an isolated pair of neutral Cr and Te atoms, lowest electronic state found, head-on collision, by centre-of-mass energy by scalar-relativistic CCSD(T) (remark: not checked against measurements) -> apsis of the collision at 1 eV 1.922 Å, apsis of the collision at 3 eV 1.831 Å, apsis of the collision at 10 eV 1.648 Å, apsis of the collision at 30 eV 1.411 Å, apsis of the collision at 100 eV 1.129 Å
gaseous Ta(NEt2)2, name: bis(diethylamido)tantalum by ωB97M-V//ωB97X-D3(BJ) (remark: not checked against measurements) -> IP_vert 5.71 eV